{"compound": "surface reaction CCH2CHC(ads) + O(ads) → CCHCHC(ads) + OH(ads) on Ir(211)", "method": "RPBE//rev-vdW-DF2", "remark": "not checked against measurements", "reaction energy E_rxn, non-interacting separate adsorbates [eV]": 0.09}
{"compound": "surface reaction Al(CH3)F_ads → Al(CH3)_ads + F_ads on single-crystal Mo(111)", "method": "optB88-vdW//rev-vdW-DF2", "remark": "this method puts whole depositions too far uphill", "reaction energy E_rxn, non-interacting separate adsorbates [eV]": 0.39}
{"compound": "amorphous HfO2 surface with an OH density of 6.7 nm⁻²", "system": "reaction [I]* + Hf(NMe2)4 → NMe2* + [I]Hf(NMe2)3 (Hf(NMe2)4 = tetrakis(dimethylamido)hafnium) at a full inhibitor layer of iodoethane (bound by EtI → C2H5* + I*; 1.7 per nm²), less one molecule per cell,, 1.19 nm² cell", "method": "rev-vdW-DF2//r²SCAN+rVV10", "remark": "not checked against measurements; one patch of a glass that a learned potential made; other bonds change too; the separated products may be too high", "reaction energy between isolated reactants and isolated products [eV]": -0.69}
{"compound": "H transfer to the surface, SiHOC(CH3)(CHC(CH3)(O))* → SiOC(CH3)(CHC(CH3)(O))* + H*, on Rh(211)", "method": "optB88-vdW//rev-vdW-DF2", "remark": "not checked against measurements; a bond is so stretched that an adsorbate may be little more than its pieces", "reaction energy E_rxn, non-interacting separate adsorbates [eV]": -1.06}
{"compound": "*SiFI → *SiI + *F on TaSi2(10-12) (Si-terminated)", "method": "rev-vdW-DF2", "remark": "not checked against measurements", "reaction energy E_rxn, non-interacting separate adsorbates [eV]": -0.36}
{"compound": "MoCl5* + SiCl3* -> MoCl4* + SiCl4* on Si-terminated tetragonal MoSi2 (112)", "method": "rev-vdW-DF2", "remark": "this method puts whole depositions too far uphill", "reaction energy E_rxn, non-interacting separate adsorbates [eV]": 0.95}
{"compound": "AlH(CH3)* fragmentation step giving AlH* + CH3* on an Al3Sc(111) slab with an Al/Sc mixed termination", "method": "RPBE//rev-vdW-DF2", "remark": "this method puts whole depositions too far uphill", "reaction energy E_rxn, non-interacting separate adsorbates [eV]": 0.64}
{"compound": "*CH3CH2CH2 → *CH3CH2CH + *H on NiSi2(111) (Si-terminated)", "method": "optB88-vdW//rev-vdW-DF2", "remark": "not checked against measurements", "reaction energy E_rxn, non-interacting separate adsorbates [eV]": 0.98}
{"compound": "SiBr2CH3* dissociation to SiBrCH3* + Br* over Si-terminated HfSi(210) (lattice constants b < c < a)", "method": "RPBE//rev-vdW-DF2", "remark": "not checked against measurements", "reaction energy E_rxn, non-interacting separate adsorbates [eV]": -0.32}
{"compound": "the reaction MoO2Cl* → MoO2* + Cl* on Si-terminated Mo5Si3(110)", "method": "RPBE//rev-vdW-DF2", "remark": "this method puts whole depositions too far uphill", "reaction energy E_rxn, non-interacting separate adsorbates [eV]": -0.30}
{"compound": "reaction Mo((CH3)3CN)2(N(CH3)2)(NH)* → Mo((CH3)3CN)2(N(CH3)2)* + NH* on Mo/N-terminated β-Mo2N(001)", "method": "rev-vdW-DF2", "remark": "this method puts whole depositions too far uphill; the program warned about an electronic state", "reaction energy E_rxn, non-interacting separate adsorbates [eV]": 0.01}
{"compound": "hydrogenated amorphous silicon carbonitride (SiCN:H) with 21% H (modelled as Si46N32C26H28)", "system": "reaction Si-H + HF → Si-F + H2 of one molecule with one Si-H bond, lowest found in a search over such bonds", "method": "r²SCAN+rVV10", "remark": "this method missed its lab check on reaction energies; the glass is a bond-switching model; this glass's gap and easiest reactions may be those of defects", "ΔE_rxn (vs. free molecule + empty glass, by-product removed to the gas phase, negative = favourable) [eV]": -1.64}
{"compound": "uncovered Ru(0001) surface", "system": "reaction SiHMe3 → SiMe3* + H* (dissociative adsorption), 1.01 nm² cell", "method": "RPBE//r²SCAN+rVV10", "remark": "not checked against measurements", "reaction energy relative to the separated reactants [eV]": -0.33}
{"compound": "bare C54-TiSi2(001)", "system": "reaction Mo(cht)(CO)3 → C10H7MoO3* + H* (by C-H scission; Mo(cht)(CO)3 = tricarbonyl(cycloheptatriene)molybdenum), 1.57 nm² cell", "method": "rev-vdW-DF2//r²SCAN+rVV10", "remark": "not checked against measurements; other bonds change too; the slab has a lower form", "adsorbed-product state energy with respect to the isolated reactants [eV]": -2.23}
{"compound": "bare TiN(100)", "system": "reaction AlHMe2 → AlMe2* + H* (AlHMe2 = hydridodimethylaluminium), 1.16 nm² cell", "method": "r²SCAN+rVV10", "remark": "not checked against measurements; a structure isn't fully relaxed", "adsorbed-product state energy with respect to the isolated reactants [eV]": -1.10}
{"compound": "otherwise uncovered silicon (001) surface with 2×1 periodicity", "system": "reaction CH2* → CH* + H* (decomposition of an adsorbed fragment; the group's H moves to a surface Si atom that is bonded to its site) bridging neighbouring atoms of two dimers in one row (Si and Si), 2.36 nm² cell", "method": "rev-vdW-DF2//r²SCAN+rVV10", "remark": "not checked against measurements; a state with two lone dangling bonds may have a lower, spin-polarized form", "E_rxn [eV]": 0.65}
{"compound": "surface reaction CHC_ads → C2_ads + H_ads on single-crystal Co(0001)", "method": "RPBE//rev-vdW-DF2", "remark": "not checked against measurements", "reaction energy E_rxn, non-interacting separate adsorbates [eV]": 0.53}
{"compound": "Si2N2O in non-crystalline form", "system": "reaction Si-O + HBr → Si-Br + H-O of one molecule with one Si-O bond, at one 1.63 Å bond picked for a low transition state and for a low product, with the attacked Si bonded to 3 O and 1 N, and the leaving O to 2 Si at an angle of 120° to the bond", "method": "r²SCAN on r²SCAN+rVV10 geometries", "remark": "the same calculation in r2SCAN+rVV10 missed its lab check on reaction energies; a learned potential made the glass; the attacked bond doesn't fully break", "reaction energy ΔE referenced to the isolated molecule and the bare glass, negative if favorable [eV]": 0.27}
{"compound": "surface reaction NH2N_ads → NH2_ads + N_ads on single-crystal Ni(111)", "method": "r²SCAN+rVV10//rev-vdW-DF2", "remark": "not checked against measurements", "reaction energy E_rxn, non-interacting separate adsorbates [eV]": -0.97}
{"compound": "surface reaction CNH_ads → CN_ads + H_ads on single-crystal W(110)", "method": "r²SCAN+rVV10//rev-vdW-DF2", "remark": "not checked against measurements", "reaction energy E_rxn, non-interacting separate adsorbates [eV]": -0.95}
{"compound": "the reaction Al(CH3)3Cl* + Cu* → Al(CH3)2Cl* + Cu(CH3)* on Al-terminated θ-CuAl2(001)", "method": "r²SCAN+rVV10//rev-vdW-DF2", "remark": "this method puts whole depositions too far uphill; the surface itself rearranges", "reaction energy E_rxn, non-interacting separate adsorbates [eV]": -0.35}
{"compound": "amorphous SiO2 surface with an OH density of 4.1 nm⁻²", "system": "reaction [C2H3O2]* + RuCp2 → C5H5* + [C2H3O2]Ru(C5H5) (RuCp2 = bis(cyclopentadienyl)ruthenium) at a full inhibitor layer of acetic acid (bound by AcOH + OH* → C2H3O2* + H2O; 3.4 per nm²), less one molecule per cell,, 1.45 nm² cell", "method": "r²SCAN+rVV10", "remark": "not checked against measurements; one patch of a glass that a learned potential made; the slab has a lower form", "adsorbed-product state energy with respect to the isolated reactants [eV]": 1.32, "reaction energy between isolated reactants and isolated products [eV]": 2.94}
{"compound": "hydroxylated m-ZrO2(-111) slab carrying 4.5 bridging OH per nm²", "system": "reaction [C5H7O2]* + MoCl5 → Cl* + [C5H7O2]MoCl4* at a full inhibitor layer of acetylacetone (enol) (bound by Hacac + OH* → C5H7O2* + H2O; 3.0 per nm²), less one molecule per cell,, 1.33 nm² cell", "method": "HSE06-D3(BJ)//r²SCAN+rVV10", "remark": "not checked against measurements; other bonds change too; the reference layer relaxed to a lower form", "adsorbed-product state energy with respect to the isolated reactants [eV]": -0.31}
{"compound": "amorphous WO3 with 4.1 OH per nm² (a model of tungsten's native oxide)", "system": "reaction O-H* + Hf(NMe2)4 → O-Hf(NMe2)3* + HNMe2 (Hf(NMe2)4 = tetrakis(dimethylamido)hafnium) at a full inhibitor layer of acetic acid (bound by AcOH + OH* → C2H3O2* + H2O; 3.4 per nm²), 1.46 nm² cell", "method": "rev-vdW-DF2//r²SCAN+rVV10", "remark": "not checked against measurements; may be too low, as electrons probably enter the slab's coarsely sampled conduction band; one patch of a glass that a learned potential made", "adsorbed-product state energy with respect to the isolated reactants [eV]": -1.64, "reaction energy between isolated reactants and isolated products [eV]": -1.49}
{"compound": "2×1-reconstructed clean Ge(001)", "system": "reaction GeH2(g) → GeH2* (addition to dangling bonds; the Ge atom bridges the two sites) at neighbouring atoms of two dimers in one row (bare Ge and bare Ge), 2.56 nm² cell", "method": "RPBE//r²SCAN+rVV10", "remark": "not checked against measurements", "reaction energy relative to the separated reactants [eV]": -1.75}
{"compound": "the reaction SiCl3CH3* → SiCl2CH3* + Cl* on Si-terminated MnP-type RhSi(011) (axes b < a < c)", "method": "r²SCAN+rVV10//rev-vdW-DF2", "remark": "not checked against measurements", "reaction energy E_rxn, non-interacting separate adsorbates [eV]": -1.16}
{"compound": "Ta(NH3)Cl* → Ta(HCl)(NH2)* on the N-terminated ε-TaN(10-11) surface", "method": "r²SCAN+rVV10//rev-vdW-DF2", "remark": "this method puts whole depositions too far uphill", "reaction energy E_rxn, non-interacting separate adsorbates [eV]": 1.68}
{"compound": "bond-breaking step that turns adsorbed SiCl2F2 into adsorbed SiCl2F plus fluorine adatom on Ni/Si-terminated NiSi(111)", "method": "r²SCAN+rVV10//rev-vdW-DF2", "remark": "not checked against measurements", "reaction energy E_rxn, non-interacting separate adsorbates [eV]": -1.32}
{"compound": "the reaction TaI* + H* → Ta* + HI* on Al-terminated Al3Ta(110)", "method": "RPBE//rev-vdW-DF2", "remark": "this method puts whole depositions too far uphill", "reaction energy E_rxn, non-interacting separate adsorbates [eV]": 1.96}
{"compound": "a-SiOCN (11 at.% H, Si40O40N18C10H14 supercell)", "system": "reaction Si-C + H2O → Si-OH + H-C of one molecule with one Si-C bond, at one 1.86 Å bond picked as typical, with the attacked Si bonded to 2 O, 1 N and 1 C, and the leaving C to 2 H and 2 Si at angles of 109°, 110° and 112° to the bond", "method": "r²SCAN+rVV10", "remark": "this method missed its lab check on reaction energies; the glass is a bond-switching model", "reaction energy ΔE referenced to the isolated molecule and the bare glass, negative if favorable [eV]": -0.30}
{"compound": "bare Cu(111) slab", "system": "reaction HfCpCl3 → Hf(C5H5)Cl2* + Cl* (HfCpCl3 = trichloro(cyclopentadienyl)hafnium) at a full inhibitor layer of butanethiol (bound by BuSH → C4H9S* + ½ H2; 6.1 per nm²), less one molecule per cell,, 1.48 nm² cell", "method": "r²SCAN+rVV10", "remark": "not checked against measurements; a product has no bond to the surface, and might desorb", "adsorbed-product state energy with respect to the isolated reactants [eV]": 0.79}
{"compound": "*CH3NCCH2 → *CH3NCCH + *H on RuAl(100) (Al-terminated)", "method": "r²SCAN+rVV10//rev-vdW-DF2", "remark": "not checked against measurements", "reaction energy E_rxn, non-interacting separate adsorbates [eV]": 0.66}